DFT results

Compound & Symmetry & Case & Theory & Remark & Result \\
\hline
tetragonal rutile tin dioxide & - & nearest-neighbor N_O–N_O pair, charge +2, spin 1, about C1 symmetry, nucleus: Sn with 4 O at 1.94 to 2.08 Å and 2 N at 2.12 to 2.41 Å, 2.12 Å from the atom with the most spin & DD-PBE0 on HSE06 geometries & - & ∫(ρ↑ − ρ↓) dV over the atom's Voronoi cell 0.028 electrons \\
gaseous Ni(dmae)2 & - & name: bis(2-dimethylaminoethoxo)nickel & B2GP-PLYP-D3(BJ)//ωB97X-D3(BJ) & not checked against measurements & adiabatic ionization energy (AIE) 6.31 eV; AEA 0.46 eV; E(neutral) − E(anion) at the anion's equilibrium geometry 0.98 eV \\
single Zn adatom at a square-microfacet (A-type) step on the Ag(111) surface & - & - & transition-state theory on PBEsol with r2SCAN+rVV10's prefactor & the same calculation in r2SCAN+rVV10 missed its lab check on barriers & k_hop,down per path (T = 25 °C) 5.8e+08 s⁻¹; k_hop,down per path (T = 100 °C) 3e+09 s⁻¹; k_hop,down per path (T = 250 °C) 2e+10 s⁻¹; k_hop,down per path (T = 400 °C) 5.5e+10 s⁻¹ \\
clean Si(001)-2×1 & - & band of the Si-H stretch of SiH2 bonded to Cl and Ge (2 modes per cell) at the reacting site after the step SiH3Cl(g) → SiH2Cl* + H* (at the two atoms of one dimer (bare Si and bare Ge)), 2.4 nm² cell & r2SCAN+rVV10 & the product may have lower forms & intensity-weighted centroid of the harmonic frequencies 2227 cm^-1; fundamental frequency in the Morse oscillator model 2148 cm^-1; harmonic frequency of the deuterated isotopologue (D replacing H) 1606 cm^-1 \\
reaction Rh(acac)* → Rh(CH₃C(O)CHC(CH₂)O)* + H* on Rh(100) & - & acac: acetylacetonate & harmonic transition-state theory on r2SCAN+rVV10//rev-vdW-DF2 & the same calculation in rev-vdW-DF2 missed its lab check on barriers & log10 of the rate constant of the forward reaction in s⁻¹ at 200 °C 11.1; log10 of the rate constant of the forward reaction in s⁻¹ at 300 °C 11.5; log10 of the rate constant of the forward reaction in s⁻¹ at 400 °C 11.7; log10 of the reverse rate constant in s⁻¹ at 300 °C, per site at unit coverages 6.6 \\
zinc-blende CdTe & F-43m & Cl on Te's site next to P on Te's site, charge 0 & r2SCAN & - & Te Bader charge (mean of 2 atoms, 6.0 Å from defect centre) -0.59 e; Te Bader charge (mean of 3 atoms, 6.1 Å from defect centre) -0.60 e; Bader effective charge of an individual Te atom at a distance of 6.9 Å from the defect center -0.59 e; Bader effective charge of an individual Te atom at a distance of 7.0 Å from the defect center -0.60 e \\
reactant complex of the gas-phase oxidative addition Rh(Me-amd)(CO)2 + Cl2 → Rh(Me-amd)Cl2(CO)2 & - & singlet; Me-amd: N,N'-dimethylacetamidinate & ωB97X-D3(BJ) & - & ΔS(298 K, 1 bar) relative to separated reactants -141.2 J/(mol K); Hirshfeld group charge Q of the atoms originating from the first reactant 0.08 e \\
boron nitride (BN) & F-43m & Alᵢ center, charge +1, no free-carrier scattering, 1e20 defects/cm³, 300 K, relaxation-time approximation & HSE06 (partly with r2SCAN force constants) + T-matrix and Boltzmann transport & the same calculation in r2SCAN missed its lab check on dopants that give free carriers; the defect's scattering is probably a little low; from a small supercell, whose images affect the defect strongly & frequency below which phonons carry 50% of the heat 8.0 THz; phonon MFP Λ at κ_cum/κL = 50% 82 nm \\
uncovered (0001) face of alpha-phase Al₂O₃ & - & reaction AlMe2* → AlMe* + Me* (further dissociation; following AlMe3 → AlMe2* + Me*; the grafted Al is bonded to three O of the surface), 1.37 nm² cell & ωB97M-V//r2SCAN+rVV10 & not checked against measurements & activation energy barrier (Ea) -0.03 eV; overall reaction barrier, maximum energy rise from any state to a subsequent state 0.00 eV \\
tantalum trialuminide (TaAl₃) & I4/mmm & D022 structure, in uniaxial strain normal to (110), lateral lattice held & PBEsol & not checked against measurements & uniaxial-strain ideal strength σ_ideal at the first Cauchy stress maximum 26.0 GPa; engineering strain corresponding to the ideal tensile strength 21 % \\
amorphous In-Ga oxide (In:Ga = 1:1) & - & O atom (bonded to 1 In and 2 Ga; to 1 In and 3 Ga without the defect; 1.51 Å from the defect) at an O vacancy (charge +2; the missing O was bonded to 1 In and 2 Ga; nearest metals Ga at 1.8 Å, Ga at 2.3 Å, In at 2.5 Å, In at 3.1 Å and In at 3.4 Å) & r2SCAN & not checked against measurements; a learned potential made the glass; without the cell's charged background, about 0.2 eV higher per unit of positive charge; with the core hole its sign may differ & initial-state O 1s binding energy relative to the average for oxygen in the defect-free film 0.14 eV; initial-state O 1s core-level binding energy shift relative to the same atom in the defect-free structure -0.07 eV \\
cubic diamond (carbon) & - & Mo_C center, charge -1, spin 1/2, about D2d symmetry, nucleus: C with 3 C at 1.50 Å and 1 Mo at 1.86 Å, 1.86 Å from the atom with the most spin, mean of 4 alike & PBEsol on HSE06 geometries & - & A_iso(¹³C) -10.4 MHz; b(¹³C) (where A∥ = a + 2b) 0.78 MHz; ∫(ρ↑ − ρ↓) dV over the atom's Voronoi cell 0.024 electrons \\
monoclinic hafnium oxide & P2₁/c & nearest-neighbor S_O–Sn_Hf pair, charge -2, on the O site with 3 Hf at 2.04 to 2.14 Å, atom: Hf with 6 O at 2.08 to 2.29 Å and 1 S at 2.38 Å, 2.4 Å from the defect & PBEsol ΔSCF on r2SCAN geometries & such values missed their lab check, which had only other elements; the frozen core may make Hf's shifts 10 to 20% too large & Hf 4f core-electron binding energy shift (ΔCEBE) relative to the pristine lattice -0.76 eV \\
amorphous In-Zn oxide (In:Zn = 5:1) & - & O atom (neighbours In at 2.04 Å (which has 6 O), In at 2.09 Å (6 O), In at 2.09 Å (5 O)), defect-free, quenched sample 5, 1 eV broadening, energy scale calibrated to ZnO's measured peak & r2SCAN with half a core hole & such values missed their lab check; a learned potential made the glass & onset energy of the oxygen K-edge NEXAFS spectrum at the 0.25 Mb level 531.00 eV; spectral centroid Ec of the oxygen K-edge absorption in the range 528 to 548 eV 538.63 eV; energy position of peak 1 of 4 in the O K-edge X-ray absorption near-edge structure 533.0 eV; O K-edge photoabsorption peak location (no. 2 of 4) 537.4 eV; oxygen K-edge NEXAFS peak position (3rd peak out of 4) 539.8 eV; location of the 4th of 4 maxima in the O K-edge absorption cross-section 542.4 eV \\
(10-10) surface of GaN, capped with one NH₂ per top-layer Ga and one H per top-layer N, in which 4.1 NH₂ per nm² have been replaced by Br & - & 0.99 nm² cell & r2SCAN+rVV10 & - & change in the vacuum level from the unmodified surface, with potentials aligned deep in the slab 0.85 eV \\
freestanding (10-10)-oriented film of wurtzite GaN (P63mc, 6 cation layers thick) & - & 2×1 cell, bare, doped with 1 Sc for Ga per 33 Å² cell, dopants in the middle layers & r2SCAN+rVV10 & not checked against measurements & average effective coordination number of Sc 4.0; mean Sc–ligand bond length 2.066 angstrom; average Bader charge on the scandium atoms 1.90 e; bond-vector change averaged over bonds far from the dopants 0.01 angstrom \\
SiH₃Cl adsorbed on the mixed cobalt/silicon-terminated (100) face of CoSi already covered with 4.3 PF₃ species per square nanometer & - & 1.17 nm² cell & rev-vdW-DF2 & a rough estimate, and no saddle; the path's top lies elsewhere & penetration barrier through the adlayer, relative to the gas-phase molecule 0.25 eV \\
reaction Ti(N(CH3)2)4(g) + 2 SiH3CH3(g) → TiSi2(s) + 2 HN(CH3)2(g) + 2 CH3NCH2(g) + 2 H2(g) + 2 CH4(g) & - & - & r2SCAN+rVV10//rev-vdW-DF2 & this method missed its lab check, putting depositions too far uphill & ΔE_elec of reaction 1.98 eV; reaction free energy at 200 °C with each gas at 1 bar -1.14 eV; reaction free energy at 300 °C with each gas at 1 bar -1.76 eV; reaction free energy at 400 °C with each gas at 1 bar -2.37 eV \\
Ge(100)-p(2×2) (clean, buckled dimers) & - & Cl atom (bonded to Si; Cl-Si 2.23 Å) of intact adsorbed Si2Cl6, coverage 0.78 per nm² & r2SCAN on r2SCAN+rVV10 geometries & at best metastable, as a reacted form is lower & initial-state Bader charge of Cl (no core hole) -0.76 e; Bader charge of Cl with the core hole (hole charge included) -0.06 e; change in adsorbate Bader electron population from the ground state to the core-hole state (overestimates electron transfer) 0.32 \\
the aqueous cleavage of the Si-C bond of Si(OH)F2-CH2SiH3 (a cluster model of SiC or SiCO) by water (helped by NH3) & - & 3 further explicit waters, etchant at 1 mol/L, associative path & ωB97M-V/SMD//B3LYP-D4 & this method missed its lab check & ΔEel(separated reactants → reactant complex) -60.7 kJ/mol; ΔE_elec of TS1 (Si–O formation, H transfer) vs. separated reactants -21.2 kJ/mol; ΔE_elec of the intermediate (adduct) vs. separated reactants -82.6 kJ/mol; E_elec(TS2, Si–C breaking and H transfer) − E_elec(separated reactants) 68.0 kJ/mol; Eel(product complex) − Eel(separated reactants) -163.7 kJ/mol \\
aqueous oxidation of the Ge-Ge bond of GeH3-GeH3 (a cluster model of germanium) by peracetic acid with HF & - & 3 further explicit waters, etchant at 1 mol/L, its parts already together, one-step oxidation & LC-ωPBE-D3(BJ)/SMD//B3LYP-D4 & this method missed its lab check; B3LYP-D4 and ωB97M-V disagree, so the saddle may be misplaced; ωB97M-V's barriers for Ge and SiGe are far above those from measured etch rates & ΔG‡ at 25 °C (maximum rise in G from the reactants or any prior minimum) 183.1 kJ/mol; log10 of the reaction rate per bond in 1/s from the Eyring equation at 25 °C with the preassociated etchant complex at 1 M -19.3 \\
Si₃H₈* scission to SiH₃SiH₂SiH₂* + H* on Si-terminated PtSi (011) (axis convention b < a < c) precovered by 5.1 F nm⁻² & - & 1.58 nm² cell & harmonic transition-state theory on r2SCAN+rVV10//rev-vdW-DF2 & the same calculation in rev-vdW-DF2 missed its lab check on clean surfaces' barriers & log10 of the reverse rate constant in s⁻¹ at 300 °C, per site at unit coverages 8.9 \\
adsorbate-free Ir(111) & - & band of the C-C stretch of CH bonded to two C and Pt (mixed with the bend of CH bonded to two C and Pt; the 3rd highest in wavenumber of 3 such; one mode per cell) at the reacting site after the step Pt(MeCp)Me3 → C9H15Pt* + H* (Pt(MeCp)Me3 dissociates at a C-H bond of the ring's methyl), 1.0 nm² cell & rev-vdW-DF2 & not checked against measurements; the product may have lower forms & IIR per cell (E ⊥ surface) 0.0 km/mol \\
wurtzite Zn₀.₆₇Mg₀.₃₃O doped with Ga (8.33% of cation sites), charge-compensated by cation vacancies (4.17% of cation sites) & - & stress-free, one quasi-random Zn26Mg16Ga4O48 cell, uniform polarization reversal through the layered hexagonal structure & r2SCAN+rVV10 & - & ½ΔP on switching, c-axis component 74.4 μC/cm2; average anion displacement relative to the cations 1.077 angstrom; average dynamical charge per anion along the switching path -2.00 e \\